FeGaAl in I4mm, no. 107 was studied in PBEsol+DMFT, where its largest screened d-shell local moment in the paramagnetic phase equals 0.202 μB, its max. instantaneous d moment equals 1.629 μB and its QP mass enhancement equals 1.496.
Within DFT (r2SCAN), K2Rb3AuO2Te in Pmm2 is found to have a calculated band-gap energy of 1.45 eV.